DFT results

We ran DFT-PBEsol on orthorhombic Mn<sub>5</sub>B<sub>6</sub> [Cmmm] (ferromagnetic) and found that its mean atomic volume is 7.8 Å³ per atom.
We ran DFT-PBEsol on Zr2Nb2Ta4SiGe3 [I4mm] (-0.8% uniaxial strain along [001]) and found that its mean atomic volume is 17.3 Å³ per atom.